DFT results

With PBE, we obtain for HfCoNi2Si4 in Pm (+0.8% uniaxial strain along [100]) a longest distance from Hf to its first shell of neighbours of 3.425 Å and a mean transverse strain of -0.296 %.